Computed values

* CdInPSe, slab model of the (11-20) surface, with a thickness of about 8 Å, orientation given in the ordered crystal's own axes: optB86b-vdW ionization potential (IP) 5.60 eV
* Lu2MgO6Ti [R-3], (11-20) face, 8.1-Å-thick slab: HISS ionization potential (IP) 7.70 eV
* AtH4N [P-43m], (110) face, 12.3-Å-thick slab: HISS ionization potential (IP) 5.71 eV
* wurtzite CdTe, (10-10) face, 11.9-Å-thick slab: DFT (PBEsol) ionization potential (IP) 5.26 eV [observed: CdTe (F-43m): ionisation energy 5.8 eV]
* Al2O3 [P21/c], (010) surface, 6.0 Å film: DFT (PBEsol) ionization potential (IP) 7.55 eV
* ordered Cd0.6Zn0.4Te [I-4m2], (100) face, 8.9-Å-thick slab: rev-vdW-DF2 ionization potential (IP) 5.26 eV
* Ba2CuO6U [I4/m], (100) face, 8.5-Å-thick slab: DFT (PBEsol) ionization potential (IP) 4.44 eV
* orthorhombic CaZrO3 [Pnma], (001) surface, 11.1 Å film: MS1 ionization potential (IP) 5.95 eV